Simulation summary

Compound  Space group  System  Method  Calculated electronic band gap [eV]
hexagonal Li2SrHfGe2  P-62m  uniaxial [11-20] strain of -3.6%  r2SCAN meta-GGA  0.00